Calculated properties

SiH3(NMe2) adsorbed on α-cristobalite SiO2(101) with 4.9 Si-CH3 per nm², coverage 0.61 per nm², intact | rev-vdW-DF2//r²SCAN+rVV10 (remark: not checked against measurements) | E_slab+ads − E_slab − E_ads,free: -0.32 eV
low-density a-InGaZnO₄ model with ρ = 4.75 g·cm⁻³, O atom (bonded to 2 In and 1 Ga; 3.61 Å from the defect) at an O vacancy holding one H (charge +1; as H on metal; the missing O was bonded to 2 In and 1 Zn; nearest metals In at 1.7 Å, In at 2.4 Å, Ga at 3.1 Å, Zn at 3.3 Å and In at 3.6 Å) | r2SCAN (remark: such values missed their lab check; a learned potential made the glass) | nuclear quadrupole coupling constant C_Q of ¹⁷O: 4.58 MHz | asymmetry parameter of the nuclear quadrupole interaction: 0.58
clean (110) facet of Mo, butanal adsorbed, 1.12 nm² cell | r²SCAN+rVV10 | shortest distance from the molecule's O to the surface's Mo: 2.08 Å | shortest distance from the molecule's C to the surface's Mo: 2.26 Å | adsorption-induced elongation of the molecule's longest-stretched C-O bond: 18 % | sum of the Bader net atomic charges over the adsorbed molecule: -1.02 e
wurtzite GaN co-doped with Ca (16.7% of cation sites) and Si (16.7% of cation sites), stress-free, one quasi-random Ga32Ca8Si8N48 cell | LDA (remark: not checked against measurements) | cell length a: 3.207 Å | unit-cell edge c: 5.163 Å
a-HfO₂ with 6.7 F/nm², reaction Hf* + 4 F* + 3 SiI4(g) → Hf vacancy + HfFI3(g) + 3 SiFI3(g) at a top Hf atom (originally bonded to 5 F and 1 O), 1.19 nm² cell | HSE06-D3(BJ)//r²SCAN+rVV10 (remark: r2SCAN+rVV10 missed its lab check on which materials etch; one patch of a glass that a learned potential made; the surface is metastable, as it has a lower form) | overall reaction energy, normalised to the number of atoms removed: 3.51 eV
half-reaction [PtCl₂(OH)₃(H₂O)]⁻(aq) + 2 H⁺(aq) + 2 e⁻ → [PtCl₂(OH)(H₂O)]⁻(aq) + 2 H₂O | ωB97M-V/SMD//B3LYP-D4 with 12 explicit outer waters (remark: the method's mean absolute error on like measurements is 0.19 V) | E° vs SHE: 1.05 V
Si in place of one Ru atom 0.8 Å below the stepped Ru(10-15) surface | rev-vdW-DF2 (remark: this method missed its lab check on pure metals) | substitution energy E_sub (Si on the Ru site, elemental solid reference states): -1.53 eV | E_seg (vs. equivalent site 3.9 Å deep, negative when this site is preferred): -1.14 eV
Si in Fd3̄m, cubic, As substituting for Si at the (111) coherent twin boundary, charge +1 | PBEsol on rescaled r²SCAN geometries (VASP) (remark: not checked against measurements) | ΔE_seg (site adjacent to the fault plane, nearest position, negative = segregation favored): -0.018 eV
tetragonal (P42/nmc) HfO2 with Cd on 9.38% of the cation sites and compensating vacancies on 4.69% of the O sites, stress-free, one quasi-random Hf29Cd3O61 cell | HSE06 (remark: the same calculation in r2SCAN+rVV10 missed its lab check; the tetragonal cell is distorted, and is tetragonal only on average; linear only in small fields) | mean static relative permittivity at constant strain: 35.1 | smallest principal static relative permittivity, strain-clamped: 24.7 | intermediate principal component of the static permittivity tensor (clamped): 32.3 | largest principal static εr at constant strain: 48.4
an O vacancy with added F near the interface of Al2O3 on As-terminated In0.5Ga0.5As(001), 1.0 Å into the amorphous Al2O3 from interface 1, the upper As-terminated (001) face of In0.5Ga0.5As against Al2O3 | r2SCAN (remark: one site in one model; includes a wider rearrangement of the stack; not checked against measurements) | binding energy (positive if bound) relative to interstitial F 4.9 Å into the amorphous Al2O3 (Fermi level at the VBM of In0.5Ga0.5As): 0.51 eV | binding energy (positive if bound) relative to interstitial F 4.9 Å into the amorphous Al2O3 (Fermi level at mid-gap of In0.5Ga0.5As): 0.32 eV | binding energy (positive if bound) relative to interstitial F 4.9 Å into the amorphous Al2O3 (Fermi level at the CBM of In0.5Ga0.5As): 0.13 eV
a-Al₂O₃ slab with 7.2 surface OH per nm², bis(tert-butylimido)bis(dimethylamido)molybdenum adsorbed on a full inhibitor layer of acetylacetone (enol) (bound by Hacac + OH* → C5H7O2* + H2O; 3.6 per nm²), 1.11 nm² cell | optB88-vdW//r²SCAN+rVV10 (remark: not checked against measurements; crowded by its periodic images; one patch of a glass that a learned potential made; the slab has a lower form) | non-dissociative adsorption energy (negative if bound): -1.18 eV
aqueous cleavage of the Si-Si bond of Si(SiH3)(CH3)(OH)-SiH3 (a cluster model of silicon with carbon) by HF2⁻, 3 further explicit waters, etchant at 1 mol/L, associative path | DLPNO-CCSD(T)/CBS//B3LYP-D4 plus ωB97M-V/SMD solvation (remark: this method missed its lab check) | Gibbs energy ΔG of the post-reactive complex relative to the reactants at infinite separation (25 °C): -100.1 kJ mol⁻¹